Simulation summary

As5P, freestanding sheet, under an in-plane biaxial strain of +3% | LDA (remark: doubtful: the gap is so narrow that the bands may be inverted) | harmonic mean of the directional hole effective masses 0.586 m0
Bi2Ba2O7 [No. 12] | MS2 (remark: doubtful) | harmonic mean of the directional hole effective masses 2.398 m0
BiCa8PTe4Br2 [No. 21] | PBEsol | harmonic mean of the directional hole effective masses 0.302 m0
C5N4 [R3c], +1% biaxial strain in the (11-20) plane | rev-vdW-DF2 (remark: doubtful: two programs disagree under rev-vdW-DF2) | harmonic mean of the directional hole effective masses 3.103 m0
CsAsF4 [C2] | PBEsol (remark: doubtful) | harmonic mean of the directional hole effective masses 5.757 m0
Ag2ZnSiO4 [Pc], +0.8% biaxial strain in the (001) plane | PBEsol (remark: doubtful) | harmonic mean of the directional hole effective masses 3.369 m0
Zn5OTe4 [No. 82] | PBEsol | harmonic mean of the directional hole effective masses 0.807 m0 | median photon energy of the optical transitions 3.997 eV
SnCdPb3Te5 [No. 160] | r2SCAN | harmonic mean of the directional hole effective masses 0.197 m0
Ga2ScYO6 [No. 147] | PBEsol | harmonic mean of the directional hole effective masses 1.703 m0
VSeSN3Cl2 [P-1] | rev-vdW-DF2 | harmonic mean of the directional hole effective masses 2.243 m0
SnSi5C6 [R3], -3% uniaxial strain along [0001] | LDA | harmonic mean of the directional hole effective masses 0.699 m0
ordered Cs0.5K0.5CaSb [No. 99] | PBEsol | harmonic mean of the directional hole effective masses 0.845 m0 | shear modulus (VRH average) 8.39 GPa | Hill-averaged Young's modulus 21.96 GPa | elastic stiffness constant C11 38.21 GPa | elastic stiffness constant C12 5.48 GPa